Computed values

Formula  Symmetry  System  Functional  Remark  Result
orthorhombic Al₃Sb₂As  Cmcm  uniaxial [001] strain of +1.2%  mBEEF  -  density of states within about 0.4 eV of the Fermi energy 0.323 states/eV per atom
orthorhombic Y₈Te₃Se  Amm2  -  mBEEF  -  density of states within about 0.4 eV of the Fermi energy 0.731 states/eV per atom
trigonal YTaN₂  P3m1  P3m1 ordering, 12% unlike pairs  SCAN+rVV10  -  density of states within about 0.4 eV of the Fermi energy 0.283 states/eV per atom
orthorhombic Cr₃Pt₁₃  Amm2  lattice fixed to that of Cr₃Ir₁₃  DFT-PBEsol  -  density of states within about 0.4 eV of the Fermi energy 1.075 states/eV per atom; spin polarization around the Fermi energy 32.98 %
Ag10Te4SeS  C2  at 1.5 GPa  DFT-PBEsol  -  density of states within about 0.4 eV of the Fermi energy 0.340 states/eV per atom
hexagonal Zr₃InN₂  P6₃/mmc  P = 16 GPa  LDA (VWN)  -  density of states within about 0.4 eV of the Fermi energy 0.476 states/eV per atom
hexagonal ScAuAl  P6̄2c  -  AM05  -  density of states within about 0.4 eV of the Fermi energy 0.458 states/eV per atom
orthorhombic La₂Ag₃Al  Fmmm  under +4.5% shear between [001] and [010]  vdW-DF-cx  -  density of states within about 0.4 eV of the Fermi energy 0.819 states/eV per atom
hexagonal WTa₃S₈  P6̄m2  lattice fixed to that of WTa₃Se₈  r²SCAN+rVV10  -  density of states within about 0.4 eV of the Fermi energy 0.497 states/eV per atom
monoclinic Sb₂AsTe  C2/m  under +3% shear between [010] and [100]  HISS  -  density of states within about 0.4 eV of the Fermi energy 0.477 states/eV per atom; elastic strain energy 2.013 meV/atom; shear stress τ 0.666 GPa
triclinic Au₄Ag₃CdIn  P1  -  DFT-HSE06  -  density of states within about 0.4 eV of the Fermi energy 0.236 states/eV per atom
trigonal VSiC₂  P3m1  -  OFR2  -  density of states within about 0.4 eV of the Fermi energy 0.367 states/eV per atom
tetragonal CuCoC₄N₄Se₄  I4̄  -  DFT-PBEsol  -  density of states within about 0.4 eV of the Fermi energy 0.468 states/eV per atom; spin polarization around the Fermi energy -23.20 %; largest local spin magnetic moment μ_spin 2.339 Bohr magnetons
trigonal ZrNb₂WS₈  P3m1  -  GFN1-xTB (tight binding)  doubtful: it relaxed to a cell whose proportions differ from the given one's by over 8%  density of states within about 0.4 eV of the Fermi energy 0.674 states/eV per atom
trigonal Ni₅Co₂SiGe₃  P3m1  under +1.8% shear between [11̄00] and [112̄0]  DFT-PBEsol  -  density of states within about 0.4 eV of the Fermi energy 0.662 states/eV per atom; elastic strain energy 0.735 meV/atom; shear stress τ 1.118 GPa
W2Cu5Pt7Au2  I-42m  on the lattice of W2Cu5Pt7Ni2  DFT-r2SCAN  -  density of states within about 0.4 eV of the Fermi energy 0.574 states/eV per atom